Simulation summary

a-SiO$_2$ slab with 4.1 surface OH per nm², reaction O-H* + B2H6 → O-BH2* + BH3* + H2 (with further changes of bonds), 1.45 nm² surface unit cell | r2SCAN+rVV10 (remark: one patch of a glass that a learned potential made; other bonds change too; the slab has a lower form) | length of the new B-O bond in the product: 1.35 Å